Task: estimate the SevenNet-l3i5 (machine-learned potential) result for MnCoBiSb3 (manganese cobalt bismuth antimonide) (Pm) (remark: doubtful: the cell and its end members may not have kept one structure).
Answer: E_mix (ref. MnCoSb4 and MnCoBi4, both P2/m) 4.282 meV atom⁻¹